Mg2Zn2Cd2SSe5 [P3m1] by PET-OMAD-S (machine-learned potential) -> arithmetic mean of the Voigt and Reuss shear moduli 16.68 GPa, Hill-averaged Young's modulus 45.34 GPa, elastic stiffness c11 75.37 GPa, elastic stiffness c12 43.88 GPa, elastic stiffness c13 37.63 GPa, elastic stiffness c33 94.75 GPa
CoAl$_6$ [No. 12] by r2SCAN -> D(E) averaged from about 0.2 eV below to about 0.2 eV above E$_F$ 0.398 states/eV per atom
YScB$_4$ [No. 47] by MACE-MPA-0 (machine-learned potential) -> V/N 10.9 Å³/atom
ZnSiCS [R3m] by PBEsol -> electron effective mass m* 0.32 m₀